Simulation summary

compound & space group & theory & result \\
\hline
Tl3AgF6 & C2/m & r²SCAN shifted to the HSE06 gap & onset of direct absorption at 1 per μm 3.57 eV; calculated onset above band gap 0.06 eV; onset of direct absorption at 10 per μm 3.73 eV; direct absorption at 589 nm 0.00 per μm; efficiency of an ideal solar cell 0.5 μm thick by direct absorption 1.0 % \\
cubic Fe$_{2}$HfSc & #225 & r²SCAN & formation energy 0.02 eV/atom \\
triclinic C$_{5}$H$_{15}$B$_{10}$IO$_{2}$ & #2 & HSE06 & calculated band gap 4.96 eV \\
tetragonal GaY$_{2}$La & #123 & r²SCAN & colour CIELAB (L*) 79; colour CIELAB (a*) 1; colour CIELAB (b*) -5; colour CIELAB (C*) 5 \\